Ti-Ru compound TiRu3 (P63/mmc), lattice fixed to that of MoRu3; DFT-r2SCAN; lowest optical phonon at the zone centre (negative if imaginary): 84.97 cm⁻¹
SnGeSi4 (Imm2); DFT-r2SCAN; volume: 22.7 Å³ per atom
Sr2FeO2F2 (I4/mmm), -2.4% uniaxial strain along [110]; DFT-r2SCAN (remark: doubtful: two programs disagree under PBEsol); lattice constant c: 12.97 Å; longest distance from F to its first shell of neighbours: 2.839 Å
copper oxide Cu2O (Pn-3m); RS-DDH; calculated smallest direct gap: 1.583 eV; vs experimental value: band gap = 2.0 eV (cuprite)